CdMgSe2 [#8]
functional: HSE06 hybrid DFT
computed VBM–CBM gap: 2.45 eV

AlSF [#38]
functional: HSE06+D3
computed VBM–CBM gap: 4.00 eV